Crystal	Space group	Theory	Volume [Å³/atom]
VMoSiGe3	No. 8	DFT (PBEsol)	14.1